crystal & space group & case & theory & remark & result \\
\hline
K2GeAs2 & Ibam & Sb on Ge's site & HSE06 hybrid DFT & - & transition level ε(+/0) measured from the VBM 0.91 eV; transition level ε(+/0) measured down from the CBM 0.66 eV; transition level ε(0/−) measured from the VBM 1.39 eV; transition level ε(0/−) measured down from the CBM 0.19 eV \\
ErBi$_{2}$O$_{4}$Cl (102) surface & P4/mmm & terminated by O over O and Bi, from the bulk band edges & HSE06 hybrid DFT & 4f levels left out & CBM depth below vacuum 3.98 eV \\
hexagonal boron nitride & - & neutral N vacancy (V$_{N}$), N-rich & r2SCAN+rVV10 & - & E$_{f}$ 8.26 eV \\
GST-427 & R$\bar{3}$m & - & r2SCAN+rVV10 & - & computed E$_{g}$ (monolayer) 0.53 eV; computed monolayer band gap with spin-orbit coupling 0.34 eV \\
NaSm$_{3}$SiS$_{7}$ (10$\bar{1}$0) surface & P6$_{3}$ & terminated by S over S and Sm & r2SCAN meta-GGA & 4f levels left out & energy of filled surface states above the top of the valence band 0.44 eV; isotropic part of the surface stress tensor (positive for tension) 0.8 N/m \\
AgZn$_{3}$GaS$_{5}$ & P1 & Li at the Zn position (Li$_{Zn}$), Wyckoff site 1a, x = 0.01, y = 0.79, z = 0.41 & r2SCAN with HSE06 band edges & further charges may be stable & number of unpaired spins in charge state 0 1; number of unpaired spins in charge state -1 0.00 \\
Mo$_{0.743}$W$_{0.257}$Se$_{2}$ & R3m & randomly mixed alloy & r2SCAN+rVV10 & - & average Mo–Se nearest-neighbor distance 2.53 Å; average W–Se nearest-neighbor distance 2.53 Å \\
rock salt strontia & - & interstitial Li (Li$_{i}$) & HSE06 hybrid DFT & - & transition level ε(+/0) measured from the VBM 4.77 eV; transition level ε(+/0) measured down from the CBM 0.02 eV \\
Ba6Pd2Ga & Fmmm & - & r2SCAN+rVV10 & - & electron spin polarisation at ε$_{F}$ -9 % \\
Cu2Al2Te3Se & C2 & (110) surface, ending in Se over Al, from the bulk band edges & HSE06 hybrid DFT & - & CBM depth below vacuum 3.52 eV \\
zircon-type ZrSiO$_{4}$ & - & F–P defect pair (F$_{O}$–P$_{Si}$) & PBE0 & some electrons of F_O–P_Si(-4) may be the host's own; the host may rearrange around F_O(-1); some electrons of P_Si(-3) may be the host's own & complex binding energy for (F$_{O}$–P$_{Si}$) (q = -4) formed from F$_{O}$ (q = -1) + P$_{Si}$ (q = -3) (energy cost of separating the pair) 1.67 eV \\
HfO2 & Pca21 & Be on Hf's site & HSE06 hybrid DFT & - & transition level ε(0/2−) measured from the VBM 1.55 eV; transition level ε(0/2−) measured down from the CBM 4.53 eV \\
L21 Ni$_{2}$NbAl (100) surface & - & terminated by 2 Ni over NbAl & r2SCAN meta-GGA & - & electron work function 4.74 eV \\
Y$_{3}$Rh$_{3}$Ga$_{8}$ (100) surface & Immm & terminated by Y$_{3}$Rh$_{3}$Ga$_{8}$ over Y$_{3}$Rh$_{3}$Ga$_{8}$ & r2SCAN meta-GGA & - & electron work function 4.21 eV \\
LiTi$_{2}$I$_{6}$ & P$\bar{1}$ & - & HSE06 hybrid DFT & - & computed E$_{g}$ (monolayer) 1.26 eV \\
Mg$_{2}$NF & I4$_{1}$/amd & C at the N position (C$_{N}$) & HSE06 hybrid DFT & further charges may be stable & transition level ε(+/0) measured from the VBM 0.78 eV; transition level ε(+/0) measured down from the CBM 2.82 eV; transition level ε(0/−) measured from the VBM 1.67 eV; transition level ε(0/−) measured down from the CBM 1.93 eV \\
MgHg3Se4 & P-43m & (210) surface, ending in half a plane of Hg over half a plane of Se, Mg (out of MgHg) and 2 Se, from the bulk band edges & r2SCAN+rVV10 & - & CBM depth below vacuum 5.28 eV \\
wurtzite GaN & P63mc & F on N's site next to F on N's site & HSE06 hybrid DFT & - & metastable transition level ε(4+/3+) measured from the VBM 1.50 eV; metastable transition level ε(4+/3+) measured down from the CBM 1.69 eV; metastable transition level ε(3+/2+) measured from the VBM 1.11 eV; metastable transition level ε(3+/2+) measured down from the CBM 2.09 eV; metastable transition level ε(2+/+) measured from the VBM 2.81 eV; metastable transition level ε(2+/+) measured down from the CBM 0.39 eV \\
monoclinic ZrO2 & P21/c & C on O's site next to Ca on Zr's site & r2SCAN meta-GGA & - & metastable transition level ε(4+/3+) measured from the VBM 2.52 eV; metastable transition level ε(0/−) measured from the VBM 2.73 eV; metastable transition level ε(2−/3−) measured from the VBM 2.95 eV; metastable transition level ε(3−/4−) measured from the VBM 2.98 eV \\
Ti$_{8}$C$_{2}$N$_{3}$ (001) surface & C2/m & terminated by half a layer of N over 4 Ti & r2SCAN meta-GGA & - & electron work function 4.76 eV \\
LaRh3Si2 & Imma & dilute Ta solute & r2SCAN meta-GGA & it replaces Si & dissolution energy at saturation 1.00 eV; volume change of the host lattice 9.0 Å³ per solute atom \\
zinc-blende BeSe & F-43m & Be migration by the interstitial mechanism, charge: 2, path: the easiest & r2SCAN on a learned potential's paths & - & diffusion energy barrier 0.64 eV \\
gamma-BiB3O6 & P21/c & C on O's site, site 4e at 0.23 0.58 0.94, in the growth that favours it most & r2SCAN with HSE06 band edges & - & energy of formation for net charge +4 with the electron chemical potential at the VBM -4.26 eV; energy of formation for net charge +3 with the electron chemical potential at the VBM -2.02 eV; energy of formation for net charge 0 with the electron chemical potential at the VBM 5.13 eV; energy of formation for net charge -1 with the electron chemical potential at the VBM 7.34 eV; energy of formation for net charge -2 with the electron chemical potential at the VBM 10.21 eV \\
calcia & - & N at the O position (N$_{O}$), in the growth regime where the defect forms most readily & r2SCAN with HSE06 band edges & - & energy of defect formation with the Fermi level at the gap centre 0.98 eV \\